First-principles data

reaction TiCpCl3(g) + 7/2 SiH2Cl2(g) → TiSi2(s) + 3/2 SiCl2(g) + 5/2 C2H2(g) + 7 HCl(g); ωB97M(2) with measured sublimation enthalpies and rev-vdW-DF2's formation energy of the solid (remark: the same calculation in ωB97M-V missed its lab check); reaction enthalpy at 298 K 12.52 eV
the reaction 1/2 [RhCl(PF3)2]2(g) + 1/2 chd(g) → Rh(s) + 1/2 C6H6(g) + 2 PF3(g) + HCl(g), chd: 1,3-cyclohexadiene; ωB97M(2) with measured sublimation enthalpies (remark: the same calculation in ωB97M-V missed its lab check); reaction enthalpy at 298 K 1.05 eV